DFT results

According to r2SCAN ΔSCF, a Ga atom (with a share of the trapped electrons; neighbours O at 1.87, 1.91 and 1.98 Å; nearest metal In at 2.70 Å; 1.52 Å from the defect) at an O vacancy (charge 0; the missing O was bonded to 1 In, 1 Ga and 1 Zn; nearest metals Ga at 1.5 Å, In at 1.9 Å, Zn at 3.0 Å, Zn at 3.4 Å and Zn at 3.7 Å) in amorphous InGaZnO$_4$ with a low mass density of 5.24 g cm⁻³ (remark: not checked against measurements; a learned potential made the glass) has a ΔE$_B$(Ga 2p) with respect to the pristine-film Ga average of -0.11 eV.